Calculated properties

LAK on r2SCAN geometries predicts that an In atom (neighbours O at 2.07, 2.08, 2.12, 2.19 and 2.28 Å; nearest metal In at 3.18 Å; 2.79 Å from the defect) at interstitial H (charge +1; as a hydroxyl; nearest metals In at 2.4 Å, In at 2.6 Å, Zn at 2.8 Å, In at 2.8 Å and In at 2.8 Å) in indium zinc oxide (amorphous, 5 In per 1 Zn) (remark: such values missed their lab check, which had only other elements; a learned potential made the glass; the sign means little, as η is near 1) has a ¹¹⁵In quadrupolar coupling constant C_Q of 127 MHz and an asymmetry η_Q of the quadrupole coupling tensor of 0.98. rev-vdW-DF2//r2SCAN+rVV10 predicts that the reaction NMe2* + H* → HNMe2 (ligand's removal by adsorbed hydrogen; following HNMe2 → NMe2* + H*) on bare W(110) (1.13 nm² cell) (remark: not checked against measurements; its electronic state is in doubt) has a ΔE(ads. products), pre-desorption reaction energy of 0.76 eV and an energy required to desorb the gaseous product of 1.40 eV. ωB97M-V//ωB97X-D3(BJ) gives gaseous WCl5(thf) (name: pentachloro(tetrahydrofuran)tungsten) (remark: not checked against measurements) an electron affinity at the fixed neutral geometry of 3.01 eV. LAK on r2SCAN geometries gives an In atom (with a share of the trapped electrons; neighbours O at 2.23, 2.25, 2.28, 2.28 and 2.39 Å; nearest metal Ga at 2.65 Å; 2.62 Å from the defect) at interstitial H (charge -1; as a hydroxyl; nearest metals Ga at 2.4 Å, In at 2.5 Å, In at 2.6 Å, Ga at 2.9 Å and In at 3.1 Å) in amorphous 3:1:1 indium-gallium-zinc oxide (remark: such values missed their lab check, which had only other elements; a learned potential made the glass; it may ionize in a larger cell; metals trap two of the electrons, and in HSE06 such forms are almost never as stable as charge +1; includes a lasting rearrangement of the glass) a ¹¹⁵In quadrupolar coupling constant C_Q of -235 MHz and an asymmetry η_Q of the quadrupole coupling tensor of 0.47. HSE06 ΔSCF on r2SCAN+rVV10 geometries gives an O atom (in C5H2F6O2; bonded to C, and to Si of the surface; accepting an H bond from O) of reacted hexafluoroacetylacetone (enol) (inserted into a surface Si-Si bond) on Si(100)-2×1 surface saturated with H–Si–Si–NH2 dimers, all oriented the same way within a row (adsorbed at an areal density of 0.85/nm²) (remark: its lab check passed, but had no case like this; other products may be lower) an O 1s binding energy (referenced to the vacuum level of the adsorbate-free surface, calibrated to one measured line) of 536.38 eV. RPBE predicts that the point defect Ir_Fe in bcc iron has a solute local moment of 0.5 μ_B and a defect-induced change in total magnetic moment of 0.1 μ_B. rev-vdW-DF2 gives interstitial H in the Mo(100) subsurface (weakest-bound H at 10.1 atoms/nm² (8/cell), most stable site at 2.15–4.3 Å depth, others still adsorbed) (remark: this method missed its lab check on pure metals) a ΔE relative to on-surface H of 1.08 eV. r2SCAN on HSE06 geometries gives Mg_Hf–Ta_Hf in monoclinic hafnium oxide (charge -2, spin 1/2, about C1 symmetry, nucleus: Hf with 7 O at 2.05 to 2.24 Å, 3.43 Å from the atom with the most spin) a spin-up minus spin-down electron count in the atom's Voronoi cell of 0.010 electrons. PBEsol predicts that Zr on Al's site at the 1/2⟨110⟩ 60° dislocation in Al (Fm-3m) (Burgers vector 1/2⟨110⟩, line along ⟨110⟩, glide plane (111), one defect per 8.5 Å of line) (remark: the same calculation in r2SCAN missed its lab check) has an E_b to the dislocation, positive if attractive of 0.22 eV. r²SCAN gives Os migration by the vacancy mechanism in MoP (P-6m2) (on Mo's site, paired with a vacancy of Mo) (remark: a structure wasn't relaxed in its final electronic state) a net Bader charge of the Os atom in the transition state of -0.03 e, a local magnetic moment on Os in the transition state of 0.02 μ_B, a relaxation volume ΔV_rel at the transition state of 1.8 Å^3, a shortest Os-P interatomic distance at the saddle point of 2.44 Å and a shortest Os-Mo interatomic distance at the saddle point of 3.14 Å. HSE06 predicts that C_O–Y_Al in α-alumina (charge 0, spin 1, about C1 symmetry, nucleus: Y with 5 O at 2.06 to 2.33 Å and 1 C at 2.35 Å, part of the defect, 2.35 Å from the atom with the most spin) (remark: the isotropic part lacks core polarization) has a smallest-magnitude principal value of the ⁸⁹Y hyperfine tensor of -26.6 MHz, a ⁸⁹Y HFC principal value (middle in magnitude) of -26.9 MHz and an yttrium-89 principal hyperfine coupling of greatest magnitude of -41.6 MHz. r2SCAN ΔSCF gives an O atom (neighbours Ga at 2.06 Å (which has 4 O), In at 2.18 Å (5 O), In at 2.18 Å (6 O), In at 2.21 Å (6 O); 3.72 Å from the defect) at an O vacancy holding one H (charge -1; as H on metal; the missing O was bonded to 4 In; nearest metals In at 2.0 Å, In at 2.5 Å, In at 2.5 Å, Ga at 2.7 Å and In at 3.2 Å) in amorphous 10:1:1 indium-gallium-zinc oxide (remark: not checked against measurements; a learned potential made the glass; it may ionize in a larger cell; metals trap two of the electrons, and in HSE06 such forms are almost never as stable as charge +1; includes a lasting rearrangement of the glass; without the cell's charged background, about 0.2 eV higher per unit of positive charge) an O 1s core-level binding energy shift relative to the O average in the defect-free film of 0.29 eV. r²SCAN gives a complex of one oxygen vacancy and 2 fluorine atoms near the interface of HfO2 on GaN(0001) (GaN(0001)/a-HfO2, Ga face, interface 1, distance 0.8 Å into a-HfO2) (remark: one site in one model; includes a wider rearrangement of the stack; a lower structure may be missing; not checked against measurements) a binding energy (positive if bound) relative to 2 separate atoms of interstitial F 4.2 Å into the amorphous HfO2 (Fermi level at the VBM of GaN) of 3.09 eV and a binding energy (positive if bound) relative to 2 separate atoms of interstitial F 4.2 Å into the amorphous HfO2 (Fermi level at mid-gap of GaN) of 3.09 eV. ωB97X-D3(BJ) gives the transition state of the gas-phase reaction Hf(CH3O)(MeCp)2(CH3) + SiH(NH2)3 → HfH(CH3O)(MeCp)(CH3) + Si(NH2)3(cyclo[C(CH3)CHCHCHCH]) (singlet path; second reactant: a molecular model of a hydride on nitride; surface modeled: silicon nitride) (remark: another of the model's groups binds in the highest saddle, which may lie too low) a Hf···C separation in the bond undergoing cleavage of 2.74 Å, a MBO(Hf–C) for the breaking bond of 0.42, a Si···H separation in the bond undergoing cleavage of 1.57 Å, a MBO(Si–H) for the breaking bond of 0.71, a r_Hf–H (forming bond) of 2.33 Å and a Hf–H Mayer bond order (forming bond) of 0.25. rev-vdW-DF2//r2SCAN+rVV10 gives the reaction Ti(NMe2)4 → Ti(NMe2)3* + NMe2* (dissociative adsorption) on bare Au(111) (1.16 nm² cell) (remark: r2SCAN+rVV10 missed its lab check on barriers; a lower path may exist) an E_a from the adsorbed state of 0.90 eV, a saddle-point energy relative to the separated reactants of -0.14 eV, a reverse barrier of 0.31 eV and an energetic span of the reaction path (largest rise from any state to a later one) of 0.90 eV. rev-vdW-DF2 gives the reaction Rh(hfac)(CO)2* → Rh(hfac)(CO)* + CO* on Rh(111) precovered with 10.2 Si per nm² (1.57 nm² cell, hfac: hexafluoroacetylacetonate) (remark: this method missed its lab check on clean surfaces' barriers; the barrier may be too high, as the path starts above the reactants' lowest state) a TS energy vs. gas-phase reactant of -1.79 eV.